DFT results

[rev-vdW-DF2] CoPdNi2Si8 in Cm, +0.8% biaxial strain in the (001) plane: density of states within about 0.4 eV of the Fermi level = 0.220 states/eV per atom
[r2SCAN+rVV10] Pt2MoTaSe8 in No. 187, -0.8% uniaxial strain along [1-100]: density of states within about 0.4 eV of the Fermi level = 0.509 states/eV per atom, energy relative to the unstrained cell = 0.537 meV/atom, uniaxial stress, positive in tension = -0.924 GPa
[PBEsol] Fe2Mn in No. 12, +0.75% biaxial strain in the (001) plane: density of states within about 0.4 eV of the Fermi level = 1.170 states/eV per atom, largest spin moment on one atom = 1.490 μB, mean in-plane stress, positive in tension = 3.891 GPa
[rVV10] Ta2Si4C5 in R-3m: density of states within about 0.4 eV of the Fermi level = 0.183 states/eV per atom
[AM05] HfMn3Fe3SiGe5 in P2, -0.8% biaxial strain in the (100) plane: density of states within about 0.4 eV of the Fermi level = 0.723 states/eV per atom, spin polarisation near the Fermi level = -25.71 %, largest spin moment on one atom = 1.706 μB
[r²SCAN] TaW3Mo2N6 in P3m1, +1.6% biaxial strain in the (0001) plane, other dimensions held: density of states within about 0.4 eV of the Fermi level = 0.513 states/eV per atom, energy relative to the unstrained cell = 12.94 meV/atom, mean in-plane stress, positive in tension = 12.37 GPa
[PBE+D3(BJ)] Zr4LiN4Cl4 in No. 166, +1.5% biaxial strain in the (0001) plane, other dimensions held: density of states within about 0.4 eV of the Fermi level = 0.149 states/eV per atom, energy relative to the unstrained cell = 5.695 meV/atom, mean in-plane stress, positive in tension = 3.733 GPa
[WC] Ta3AlC2 in P63/mmc: density of states within about 0.4 eV of the Fermi level = 0.195 states/eV per atom
[PBEsol] 312 MAX phase Ti3C2Ge, +1.5% biaxial strain in the (0001) plane, other dimensions held: density of states within about 0.4 eV of the Fermi level = 0.312 states/eV per atom, energy relative to the unstrained cell = 7.766 meV/atom, mean in-plane stress, positive in tension = 6.711 GPa
[PBEsol] Hf2WMo3N6 in P3m1, +1.6% uniaxial strain along [0001], other dimensions held: density of states within about 0.4 eV of the Fermi level = 0.396 states/eV per atom, energy relative to the unstrained cell = 5.994 meV/atom, uniaxial stress, positive in tension = 11.57 GPa
[WC] PbSi5Ge6 in No. 156 (remark: doubtful): density of states within about 0.4 eV of the Fermi level = 0.128 states/eV per atom
[PBE] PtSSe in No. 2: density of states within about 0.4 eV of the Fermi level = 0.193 states/eV per atom